G0W0@ωB97X-D3(BJ)//ωB97X-D3(BJ) predicts that gaseous TeF4 (name: tellurium tetrafluoride) (remark: not checked against measurements) has a binding energy of occupied level 8 (counted from the highest, with levels of like energy grouped) of 23.0 eV, a binding energy of occupied level 9 (counted from the highest, with levels of like energy grouped) of 36.5 eV, a binding energy of occupied level 10 (counted from the highest, with levels of like energy grouped) of 37.7 eV and a binding energy of occupied level 11 (counted from the highest, with levels of like energy grouped) of 38.5 eV.
G0W0@ωB97X-D3(BJ)//ωB97X-D3(BJ) gives gaseous GaH3(NCMe) (name: (acetonitrile)trihydridogallium) (remark: not checked against measurements) a binding energy of occupied level 8 (counted from the highest, with levels of like energy grouped) of 26.2 eV and a binding energy of occupied level 9 (counted from the highest, with levels of like energy grouped) of 30.1 eV.
G0W0@ωB97X-D3(BJ)//ωB97X-D3(BJ) predicts that gaseous GeH3(vinyl) (name: vinylgermane) (remark: not checked against measurements) has a binding energy of occupied level 8 (counted from the highest, with levels of like energy grouped) of 24.4 eV.
G0W0@ωB97X-D3(BJ)//ωB97X-D3(BJ) predicts that gaseous Al(NCO)3 (name: tris(isocyanato)aluminium) (remark: not checked against measurements) has a binding energy of occupied level 8 (counted from the highest, with levels of like energy grouped) of 18.5 eV, a binding energy of occupied level 9 (counted from the highest, with levels of like energy grouped) of 20.1 eV, a binding energy of occupied level 10 (counted from the highest, with levels of like energy grouped) of 29.3 eV and a binding energy of occupied level 11 (counted from the highest, with levels of like energy grouped) of 34.3 eV.
G0W0@ωB97X-D3(BJ)//ωB97X-D3(BJ) predicts that gaseous SnCl3(OiPr) (name: trichloro(isopropoxo)tin) (remark: not checked against measurements) has a binding energy of occupied level 8 (counted from the highest, with levels of like energy grouped) of 14.1 eV, a binding energy of occupied level 9 (counted from the highest, with levels of like energy grouped) of 14.2 eV, a binding energy of occupied level 10 (counted from the highest, with levels of like energy grouped) of 15.3 eV, a binding energy of occupied level 11 (counted from the highest, with levels of like energy grouped) of 15.8 eV, a binding energy of occupied level 12 (counted from the highest, with levels of like energy grouped) of 16.3 eV and a binding energy of occupied level 13 (counted from the highest, with levels of like energy grouped) of 17.7 eV.
G0W0@ωB97X-D3(BJ)//ωB97X-D3(BJ) predicts that gaseous InMe2(O2CH) (name: (formato)dimethylindium) (remark: not checked against measurements) has a binding energy of occupied level 8 (counted from the highest, with levels of like energy grouped) of 16.7 eV, a binding energy of occupied level 9 (counted from the highest, with levels of like energy grouped) of 20.0 eV, a binding energy of occupied level 10 (counted from the highest, with levels of like energy grouped) of 21.9 eV, a binding energy of occupied level 11 (counted from the highest, with levels of like energy grouped) of 21.9 eV, a binding energy of occupied level 12 (counted from the highest, with levels of like energy grouped) of 24.3 eV and a binding energy of occupied level 13 (counted from the highest, with levels of like energy grouped) of 24.6 eV.